First-principles data

Compound; Symmetry; System; Method; Remark; Result
Mn12Co12WGe11; P-62m, No. 189; -; DFT-HSE06; -; "DOS near EF (about ±0.4 eV) 0.297 states/eV per atom; spin polarization around the Fermi energy -20.22 %; largest local magnetic moment (spin contribution) 3.775 Bohr magnetons"
SnMoSe3Te; Pm, No. 6; ultrathin sheet, 1 ML; DFT (LDA); doubtful: it includes the strain energy of another functional's geometry; E_form -0.13 eV atom⁻¹
stannite Cu2CdSnSe4; I-42m; -; DFT-HSE06; -; calculated energy gap between occupied and unoccupied states 0.622 eV
Sr3Ti2SnO9; P-3m1, No. 164; neutral Ti(Sr) (site 1 of 2), cell size N_atoms = 30; DD-r2SCANH; -; "total spin magnetic moment of the cell 2 Bohr magnetons; largest local magnetic moment (spin contribution) 1.677 Bohr magnetons"
MgPt4Pd4; I4/mmm, No. 139; (110) face, film 11.8 angstroms in thickness; EAM (force field); -; surface energy per unit area 2.56 J/m^2
Mg2CuAl; -; (0001) film, about 13 Å thick (on the ordered crystal's own axes), with Ca for the outermost Mg; vdW-DF3-opt2; -; DOS near EF (about ±0.2 eV) 0.507 states/eV per atom
In6GaP4As3; Cm, No. 8; neutral V(As) (site 1 of 3), 28-atom host supercell, chemical potentials taken from the elemental phases; PET-OMat-S (machine-learned potential); -; formation energy E_f 2.28 eV
Si8Ge3Sn5; P1, No. 1; Pb(Si) (site 5 of 8), 1 out of 16; r2SCAN+rVV10+SOC; doubtful: it includes the strain energy of another functional's geometry; substitution energy E_sub 0.90 eV
HfTaS3Se; Pm; sheet, 2 layers; optB88-vdW; doubtful; electron work function 5.38 eV
Ag2HgGeSe2Te2; Fmm2, No. 42; (110) face, film 12.3 angstroms in thickness; GAM; doubtful: it includes the strain energy of another functional's geometry; surface energy per unit area 0.26 J/m^2
4H-zinc(II) sulfide; -; Ge(S) (site 1 of 2), 1 out of 16; DFT-PBEsol; -; substitution energy E_sub 4.03 eV
Ti3Ta2Ge3; P63/mcm, No. 193; neutral V(Ge), 32-atom host supercell, chemical potentials taken from the elemental phases; rev-vdW-DF2; doubtful: it includes the strain energy of another functional's geometry; formation energy E_f 3.49 eV
BaCuCrTe3; P21/m, No. 11; (010) face, film 4.2 angstroms in thickness; r2SCAN+rVV10; -; electron affinity 4.55 eV
Y6SiS5; C2/m, No. 12; In(Y) (site 1 of 2), 1 out of 18; optPBE-vdW; doubtful: it includes the strain energy of another functional's geometry; substitution energy E_sub 3.11 eV
Hf4RuRh3; I4/mmm; -; DFT-r2SCAN; -; "cell length a 4.525 Å; c lattice constant 13.37 Å"
Ti2Rh; I4/mmm, No. 139; (001) face, film 9.7 angstroms in thickness; HSEsol; doubtful: it includes the strain energy of another functional's geometry; surface energy per unit area 3.23 J/m^2